Simulation summary

HSE06 hybrid DFT predicts that O vacancy with added S near the amorphous La<sub>2</sub>O<sub>3</sub>/amorphous SiO<sub>2</sub> interface (at a depth of 1.8 Å in amorphous La<sub>2</sub>O<sub>3</sub> from interface 1) (remark: one site in one model; a metastable level; the glass itself may hold the carrier; the defect moves or rebonds away from this site; includes a wider rearrangement of the stack; an unsure charge correction; its depth differs with its charge; this method missed its lab check) has a (+3/+2) charge transition level above the VBM of amorphous La<sub>2</sub>O<sub>3</sub> of 0.88 eV.
HISS predicts that oxygen vacancy near the a-La<sub>2</sub>O<sub>3</sub>/a-HfO<sub>2</sub> interface (d = 0.5 Å from interface 1 into a-HfO<sub>2</sub>, first shell 2 Hf / 2 La) (remark: one site in one model; the same calculation in HSE06 missed its lab check) has a (+1/0) charge transition level above the VBM of amorphous La<sub>2</sub>O<sub>3</sub> of 4.17 eV.